DFT results

r²SCAN+rVV10 run on Ac3Cs3Se8Th (R-3m), 300 K finished: frequency below which heat is carried in 100 nm grains (50%) = 35 cm-1, frequency below which heat is carried in 100 nm grains (90%) = 88 cm-1
r2SCAN meta-GGA run on β-B2Mo (R-3m) finished: electron phonon coupling lambda = 0.40, three lowest branches share of lambda = 44 %, superconducting temperature = 0.64 K, superconducting temperature anisotropic = 0.86 K, superconducting temperature by McMillan's formula = 0.74 K, superconducting temperature by Allen and Dynes formula = 0.75 K
r2SCAN meta-GGA run on Hf6ON (R-3) finished: rms displacement along one axis at 298 K (Hf) = 0.061 Å, rms displacement along one axis at 298 K (O) = 0.069 Å, rms displacement along one axis at 298 K (N) = 0.066 Å
HSE06 + spin-orbit coupling run on marcasite-type As2Ru (Pnnm) finished: undoped carriers of each sign (600 K) = 7.2e+15 per cm³, undoped carriers of each sign (900 K) = 3.9e+17 per cm³
PBEsol on HSE06 bands run on A-type Y2O3 (P-3m1), electrons finished: drift mobility at 300 K = 35 cm²/(V s), weighted mobility at 300 K = 50 cm²/(V s), diffusion coefficient at 300 K = 0.90 cm²/s, momentum relaxation time at 300 K = 16 fs, acoustic branches share of resistance to nearest 5 percent = 0.00, conductivity mass at 300 K = 0.82 m_e
r²SCAN+U run on CaCrF5 (C2/c) (remark: without LO-TO splitting) finished: highest zone-center phonon = 623 cm⁻¹
HSE06 + spin-orbit coupling run on Ba2O6SrW (R-3), holes finished: Seebeck coefficient at 900 K (doping 1e+18 per cm³) = 880 μV/K, Seebeck coefficient at 900 K (doping 1e+19 per cm³) = 682 μV/K, Seebeck coefficient at 900 K (doping 1e+20 per cm³) = 484 μV/K, Seebeck coefficient at 900 K (doping 1e+21 per cm³) = 285 μV/K
r²SCAN+rVV10 run on ordered InTe0.5Se0.5 (P-6m2), 300 K finished: median speed (heat carriers along the best direction) = 1.2 km/s, median lifetime (heat carriers along the best direction) = 37 ps